Computed values

Compound & Symmetry & System & Functional & Result \\
\hline
Na3BO3 & P21/c & - & r²SCAN+rVV10 & net magnetic moment μ 0.00 μB per atom \\
H–Si–NH–Si(NH)(O)–OCH3 dimer under −1% strain & - & - & DFT (PBE) & steric and strain contribution to the energy 1.12 eV per dimer; electron removal energy 2.97 eV \\
C_B(-1,0) C_B(-1,1) C_B(0,0) C_B(0,1) C_N(-1,-1) C_N(-1,0) C_N(0,-1) C_N(0,0) defect complex in hBN at strain ε = (+2%, +2%) & - & - & our DFT code (PBE) & zero-phonon energy E_ZPL 1.682 eV; radiative lifetime τ_rad 6.82 ns; Stark-effect dipole moment change 8.36 D; ΔE (ground state → triplet) 1.43 eV \\
Ce2N2Te & C2/m, monoclinic & - & r²SCAN+rVV10 & E_form -1.77 eV atom⁻¹ \\
SiO2 with the LAU topology at 243 K and 1 bar & - & Kr alone & VASP (PBE-D3) & intracrystalline diffusion barrier 6.71 RT; log10 of the Henry's law constant in mmol/(g bar) 1.96 \\
Tl2PdCl3F & Amm2 & (120) surface & band alignment (HSE06, as a correction to r²SCAN+rVV10) & barrier height min(Φ_e, Φ_h) from GaAs at the HSE06 level -0.48 eV; barrier height for electron injection from GaAs (HSE06) -0.48 eV; HSE06 hole injection barrier from GaAs 1.07 eV \\
AlBi2CoO6 & R3, rhombohedral & - & r²SCAN+U & electronic part of the relative permittivity (ε_el) 6.54; wavenumber of the lowest optical phonon at the Γ point 83 cm-1; ω_max(Γ) with LO–TO splitting 719 cm-1 \\
Mo3Sb & Pm-3n, cubic & - & r2SCAN meta-GGA & net magnetic moment μ 0.00 μB per atom \\
LaCuGe & P-6m2 & (10-11) surface & r2SCAN meta-GGA & adsorption energy of intact CH4 (r²SCAN) -0.18 eV \\
TiN/HfO2 (2.1 nm)/SiO2 (0.5 nm) stack with 1 Y in the cap plane, 3 N in the O plane and 4 Mo in the contact plane & - & - & PBEsol interface line-up with HSE06 oxide band edges & effective WF 4.74 eV \\
GaAs, doped with 10^17 cm⁻³ Be, grown at 1000 °C with anion share 0.3 & - & - & VASP (PBEsol with hybrid band edges) & log₁₀ of the valence-band hole concentration in cm⁻³ 17.01; E_A − E_V 0.0202 eV; dopant supersaturation -1.44 eV \\
Pt3Sn overlayer on Pd-covered Re(0001) held at 150 °C & - & - & VASP (RPBE) & minimum exchange energy with the second layer -0.25 eV; energy of CO adsorption -1.20 eV; metal–CO stretching wavenumber at the top site 467 cm-1; C-O bond stretching frequency of CO in the on-top position 2070 cm-1 \\
Bi2CNb2 & P-3m1, trigonal & - & r2SCAN meta-GGA & atomic volume 21.2 Å^3/atom \\
Si: silicon with 1 C, 1 F and 1 H added, and 3 Si removed, in charge state −1, structure 7b1064 & - & - & our DFT code (PBEsol) & net change in energy since the start -1.84 eV \\
As12ScTi10 & P3m1, trigonal & - & r2SCAN meta-GGA & E_form -1.02 eV atom⁻¹ \\
AsLa2OsSi & P4/nmm, tetragonal & - & r2SCAN meta-GGA & theoretical density 7.40 g/cm^3; ΔE vs. competing phases 24 meV per atom; cohesion energy 5.84 eV atom⁻¹; D(E_F) 0.70 per eV per atom \\